First-principles data

formula, space group, case, functional, result
ordered Cd0.5Zn0.5Se, P6_3mc, -, PET-OMAD-S (machine-learned potential), mean lattice thermal conductivity at 300 K 5.194 W/(m K); lattice thermal conductivity across the c axis at 300 K 5.438 W/(m K); lattice thermal conductivity along the c axis at 300 K 4.708 W/(m K); mean lattice thermal conductivity at 300 K with a single isotope of each element 5.316 W/(m K)
Ni2AgZn, P4/mmm, -, LDA, volume 12.1 Å³/atom
LaGaSe2, P2_1, (001) plane strained biaxially by +2%, MACE-MPA-0 (machine-learned potential), "energy relative to the unstrained cell 6.797 meV/atom; mean in-plane stress, positive in tension 2.069 GPa"
TiTaCu, P4/nmm, -, HISS, lowest optical phonon at the zone centre (negative if imaginary) 95.58 cm⁻¹
In2HfBr6, C2/m, -, HSE06, theoretical smallest direct gap 3.672 eV; hole mass (harmonic mean over directions) 1.312 m_e
TiWB, Cmcm, -, r²SCAN, "density of states within about 0.2 eV of the Fermi level 0.470 states/eV per atom; resistivity times mean free path, ρλ (mean over directions) 11.57 10⁻¹⁶ Ω m²"
LiMoOsAl, F-43m, -, PET-OMat-S (machine-learned potential), bulk modulus 182 GPa
CaZnGe, P6_3/mmc, -, BEEF-vdW, volume 22.6 Å³/atom